Calculated properties

According to RPBE on rescaled r²SCAN geometries, a substrate-free layer, 0.99 nm thick, parallel to the (110) plane of CuAl2 (space group I4/mcm, no. 140) (9 atomic planes thick, aluminum outermost on each side, initially 1.35 Å from the aluminum plane beneath, conduction along [001] at 300 K) (remark: not checked against measurements) has a ballistic conductance per unit width at E − EF = -0.2 eV of 12.8 G₀/nm, a ballistic conductance per unit width at E − EF = -0.1 eV of 11.8 G₀/nm, a ballistic conductance per unit width at E − EF = +0.1 eV of 11.5 G₀/nm and a ballistic conductance per unit width at E − EF = +0.2 eV of 10.3 G₀/nm.